When HfAuCuIn(110) (#216) (6.9-Å-thick slab) is calculated with HSE06 hybrid DFT, the work function is 4.49 eV.
We ran MACE-MPA-0 (machine-learned potential) on a Se substitutional on O (site 4 of 4) in MgTi2O4 (#160) (1-in-16 replacement) and found that its substitution energy is 4.96 eV.
When Hf4Te3Se (#5) is calculated with DFT-LDA (remark: doubtful: it includes the strain energy of another functional's geometry), the formation energy is -0.85 eV/atom.
When the neutral Se vacancy (site 1 of 2) in Cd2Hg3S3Se2 (#44) (supercell size: 30 atoms, reference: pure elements) is calculated with rev-vdW-DF2 (remark: doubtful: it includes the strain energy of another functional's geometry), the formation energy is 1.52 eV.
We ran HSE06 hybrid DFT on the (100) surface of Pt2AuGa2 (P4/mbm) (7.4 Å film) and found that its computed band gap is 0.00 eV.
When the (110) surface of Ga2GeS (I-42d) (15.8 Å film) is calculated with r2SCAN meta-GGA, the mean distance to the nearest neighbour is 2.405 Å, the distance between the film's outermost nuclei is 14.83 Å and the shortest distance between two atoms is 2.350 Å.
We ran HISS on Co2Ge3O8(100) (#12) (9.5-Å-thick slab) and found that its magnetic moment is 0.46 μB/atom.
When a Sb substitutional on Sc in ScZrN2 (#123) (1-in-8 replacement) is calculated with r2SCAN meta-GGA, the lattice constant a is 3.234 Å, the lattice constant c is 4.558 Å, the mean distance from the doped site to its 6 nearest neighbours is 2.347 Å and the change in volume per atom is 1.915 %.
We ran GGA-PBEsol on Pd substituting for Ni (16-fold site) in UNi5 (F-43m) (1 in 20) and found that its lattice constant a is 6.697 Å, its mean distance from the doped site to its 16 nearest neighbours is 2.827 Å and its change in volume per atom is 1.135 %.
We ran r2SCAN meta-GGA on Sc5Co4Ga(110) (#123) (8.8-Å-thick slab) (remark: doubtful: it includes the strain energy of another functional's geometry) and found that its surface energy is 1.79 J/m2.
We ran GGA-PBEsol on RbNbAsO5Cl(100) (#129) (13.4-Å-thick slab) and found that its electron affinity is 4.27 eV.
We ran r2SCAN meta-GGA on a Ru substitutional on Pt in fluorite-type PtSn2 (1-in-8 replacement) (remark: doubtful) and found that its substitution energy is 0.73 eV.
When the (010) surface of SrScAgTe3 (P21/m) (8.5 Å film) is calculated with HSE06 hybrid DFT, the mean distance to the nearest neighbour is 2.847 Å, the distance between the film's outermost nuclei is 8.177 Å and the shortest distance between two atoms is 2.718 Å.
When the neutral Ti vacancy (site 1 of 2) in Zr2Ti2CrN5 (#107) (50-atom host supercell) is calculated with GGA-PBEsol (remark: not the ground state), the density of states within about 0.4 eV of the Fermi level is 0.357 states/eV per atom, the spin polarisation near the Fermi level is 5.92 % and the largest spin moment on one atom is 2.225 μB.
We ran HSEsol on Ba2SrAg(010) (#62) (16.6-Å-thick slab) and found that its work function is 2.31 eV.
When SrMgBi2 (#139) is calculated with HSE06 hybrid DFT, the computed band gap is 0.00 eV.
We ran GGA-PBEsol on Cr2Sn3Si (C2) (remark: not the ground state) and found that its volume is 18.1 Å³/atom.
We ran HISS on the neutral Te vacancy (next to 1 Hf and 2 Nb) in a sheet of Hf2NbTe6 (27-atom host supercell) (remark: doubtful: the result may have an error that comes from the set-up or the analysis) and found that its work function is 4.92 eV.
We ran WC on CsPO2H2(100) (#62) (12.7-Å-thick slab) and found that its ionization potential is 5.59 eV.
We ran r2SCAN meta-GGA on the neutral Au vacancy (site 2 of 2) in YPtAu2 (#119) (supercell size: 36 atoms, reference: pure elements) and found that its formation energy is 1.09 eV.
We ran GGA-PBEsol on a neutral Ti vacancy in Ti2VSi6 (C222) (36-atom cell) and found that its density of states within about 0.4 eV of the Fermi level is 0.405 states/eV per atom.
When the neutral O vacancy (3-fold site) in NaBiZr2O6 (#12) (30-atom host supercell) is calculated with HISS, the computed widest gap near the Fermi level is 2.733 eV and the computed gap between filled and empty levels is 2.733 eV.
When YScN2 (#141) is calculated with r2SCAN meta-GGA, the hole mass (harmonic mean over directions) is 0.377 m_e.
We ran HSE06 hybrid DFT on WAg(001) (#67) (9.3-Å-thick slab) and found that its computed band gap is 0.00 eV.
When neutral Te on the Se site in Pb6S3Se2Te (#164) (supercell size: 36 atoms, reference: pure elements) is calculated with r2SCAN meta-GGA, the formation energy is 0.50 eV.
When Mg2SeS5 (C2/c) is calculated with r2SCAN meta-GGA, the volume is 20.6 Å³/atom.
When In3GaN4 (P3m1) is calculated with r2SCAN meta-GGA, the lattice constant a is 3.459 Å and the lattice constant c is 11.26 Å.
We ran HSE06 hybrid DFT on the neutral Au vacancy in Ba2AgAuAs2 (#187) (supercell size: 24 atoms, reference: pure elements) (remark: doubtful: it includes the strain energy of another functional's geometry) and found that its formation energy is 1.05 eV.
We ran r2SCAN meta-GGA on Sn3Ge2Si(010) (#8) (H-terminated 6.4 Å slab) and found that its ionization potential is 4.84 eV.
When the neutral Nb vacancy in NbNiSn (#216) (supercell size: 24 atoms, reference: pure elements) is calculated with PET-OMat-S (machine-learned potential), the formation energy is -1.20 eV.
When a Cr substitutional on Pt in Sn3PtS7Te (#160) (1-in-4 replacement) is calculated with SOGGA (remark: doubtful: the moment doesn't fit the electron count, so bands are partly filled on this k-mesh), the net spin moment of the cell is 2.31 μB and the largest spin moment on one atom is 2.717 μB.
We ran r2SCAN meta-GGA on LiInSe2 (#166) and found that its computed smallest direct gap is 1.518 eV. As measured, LiInSe2 (Pna21) has a band gap of 2.86 eV.